germanium-I, Co in an interstitial position (Co$_{\mathrm{i}}$), at the measured lattice, charge +1, spin 1, about Td symmetry, nucleus: Ge with 4 Ge at 2.45 Å, 4.69 Å from the atom with the most spin, mean of 12 alike; HSE (remark: the isotropic part lacks core polarization); isotropic ⁷³Ge hyperfine coupling a -1.86 MHz; axial ⁷³Ge hyperfine coupling b (A∥ = a + 2b) -0.16 MHz